Calculated properties

Compound	Case	Method	Remark	Result
adsorbate-free (111) surface of CoSi₂ with Si/Co/Si as its top three atomic layers	Mo atom (bonded to 2 O and 2 Cl, and to 3 Co and 2 Si of the surface) of intact adsorbed MoO2Cl2, adsorption density 0.91 nm⁻²	r²SCAN ΔSCF on r²SCAN+rVV10 geometries	not checked against measurements; partly dissociated, with a bond stretched by over 18%; less sure for a transition metal in a compound	ΔBE(Mo 3d5/2) vs. Mo bonded to 2 O and 2 Cl in MoO₂Cl₂(g) after adding Φ of the adsorbate-free surface -5.75 eV; initial-state contribution to the Mo 3d5/2 core-level shift relative to Mo bonded to 2 O and 2 Cl in gas-phase MoO₂Cl₂, after adding the work function of the adsorbate-free surface -1.63 eV; final-state (screening) part of the Mo 3d5/2 shift (relative to Mo bonded to 2 O and 2 Cl in gaseous MoO2Cl2, after adding the adsorbate-free surface's work function) -4.12 eV
acetylacetone (enol) adsorbed on Si(100)-(2×1), with one H on each dimer atom	molecular adsorption, coverage 0.85 nm⁻²	r²SCAN+rVV10	at best metastable, as a reacted form is lower in r2SCAN+rVV10	total Bader charge summed over the adsorbate atoms, net of nuclear charge -0.04 e; E_vac(after adsorption) − E_vac(before adsorption) -0.87 eV
hydroxylated m-ZrO₂(-111), bridging OH coverage 4.5 nm⁻²	inhibitor layer of butanal (bound by butanal + H* → C4H9O*), 1.33 nm² supercell	r²SCAN+rVV10	this method missed its lab check on layers' densities and losses	saturation coverage, until sites run out or further molecules gain over 0.5 eV less than the first 3.0 molecules per nm²
loss of Cl⁻ from BiOCl on gas-phase electron attachment to leave neutral BiO	-	ωB97M-V//ωB97X-D3(BJ)	not checked against measurements	thermochemical onset at 0 K -0.72 eV